DFT results

We ran r2SCAN on r2SCAN+rVV10 geometries on a surface Ru atom (bonded to 9 Ru, and to O of the adsorbate; 1.2 Å below the adsorbate-free surface's top heavy atom) beside intact adsorbed acetylacetone (enol) on Ru(0001) surface with a 1/4 ML p(2×2) oxygen adlayer in hcp hollow sites (coverage 0.99 per nm²) and found that its net Bader charge of the ruthenium atom in the ground state is 0.17 e and its Bader atomic charge q(Ru) in the core-hole final state, hole charge counted is -0.12 e.

When an O atom (neighbours Ga at 1.96 Å (which has 3 O), In at 2.15 Å (5 O), In at 2.29 Å (6 O), In at 2.33 Å (6 O); 3.37 Å from the defect) at an O vacancy holding one H (charge 0; as H on metal; the missing O was bonded to 2 Ga and 1 Zn; nearest metals Ga at 1.8 Å, Ga at 2.0 Å, Zn at 2.3 Å, In at 3.4 Å and In at 3.9 Å) in a-InGaZnO4 (low density, 5.24 g/cc) is calculated with DFT-r2SCAN (remark: a learned potential made the glass; it may ionize in a larger cell; this form is never the stable one in HSE06), the s contribution to the local spin moment in the PAW sphere is 0.009 electrons and the p component of the local spin magnetization in the PAW sphere is 0.059 electrons.

We ran optB88-vdW//rev-vdW-DF2 on cyclo[C(O)CCHCH2CCHCHCH2]* → cyclo[C(O)CCHCHCCHCHCH2]* + H* on Rh(211) (remark: not checked against measurements) and found that its ΔE_rxn (species adsorbed separately) is -0.18 eV.

We ran PBEsol ΔSCF on r2SCAN+rVV10 geometries on a Xe atom (no bond to the surface) of reacted XeF2 (split into Xe (with no bond to the surface) and 2 × F (on Zr)) on monoclinic ZrO2(-111) hydroxylated to 4.5 bridged OH groups/nm² (coverage 0.75 per nm²) (remark: its lab check passed, but had no case like this; other products may be lower) and found that its EB(Xe 3d5/2) (adsorbate-free surface E_vac = 0, calibrated to one experimental line) is 675.12 eV.

We ran ωB97M-V//ωB97X-D3(BJ) on gaseous PH(CF3) (name: hydrido(trifluoromethyl)phosphorus) and found that its proportion of P 3p character in the vertically ionised molecular orbital is 93 %, its proportion of F 2p character in the vertically ionised molecular orbital is 4 % and its rms radius of the hole orbital for vertical ionization is 1.4 Å.

When an O atom (bonded to 1 In, 1 Ga and 2 Zn; 3.41 Å from the defect) at an O vacancy holding one H (charge +1; as H on metal; the missing O was bonded to 3 In and 1 Ga; nearest metals In at 2.0 Å, In at 2.2 Å, In at 2.3 Å, Ga at 2.8 Å and Zn at 3.2 Å) in amorphous oxide with a metal composition of In:Ga:Zn = 3:1:2 is calculated with LAK on r2SCAN geometries (remark: such values missed their lab check; a learned potential made the glass), the ¹⁷O QCC (C_Q) is -3.43 MHz.

We ran ωB97M-V//ωB97X-D3(BJ) on the dissociation of gaseous YBr2(NH2)⁻ into YBr2 and NH2⁻ (remark: not checked against measurements) and found that its dissociation energy D_0 is 4.75 eV.

When interstitial H in amorphous In-Ga-Zn oxide (In:Ga:Zn = 10:1:1) (Fermi level at the conduction band minimum, against ½H2) is calculated with HSE06 (relaxed in HSE06) (remark: a learned potential made the glass; the activation energy is too high, to judge by measurements), the standard deviation across samples of the minimum formation energy plus long-range diffusion barrier, charge +1 is 0.11 eV.

We ran RPBE//r2SCAN+rVV10 on the etch step *AgCl + *Cl → AgCl2(g) (the Ag is an adatom, and takes Cl from the terrace) on Ag(111) whose terrace holds 3.5 Cl atoms per nm² (1.15 nm² cell) (remark: not checked against measurements; the product is barely a minimum) and found that its ΔEr for forming the adsorbed products, before they desorb is -0.02 eV.

We ran LC-ωPBE-D3(BJ)/SMD//B3LYP-D4 on the reaction Si(OH)3-SiH3 + HF (Si-Si cleavage, aqueous, Si cluster model) (no further explicit waters, etchant at 1 mol/L, an alternative to the lowest path found, dissociative path) (remark: this method missed its lab check) and found that its activation free energy at 25 °C (largest rise from the reactants or any earlier minimum) is 179.5 kJ/mol.

We ran r2SCAN-D4/SMD//B3LYP-D4 on the solution-phase reaction H3PO4 + SiH2(OSiH3)2 → P(O)(OH)2(OSiH2OSiH3) + SiH3(OH) (solvent: water) (undissociated molecules at 1 mol/L in pure water, no explicit solvent) (remark: checked against only a few measurements) and found that its change in Gibbs energy on reaction at 25 °C is 12.2 kJ/mol.

When the reaction Al(EtCp)Cl* → Al(EtCp)* + Cl* on Al/Co-terminated CoAl(110) is calculated with r2SCAN+rVV10//rev-vdW-DF2 (remark: the same calculation in rev-vdW-DF2 missed its lab check; the barrier may be too low, as DFT didn't follow the whole path; the slab's lower magnetic state isn't used), the activation energy from the adsorbed reactant is 0.94 eV.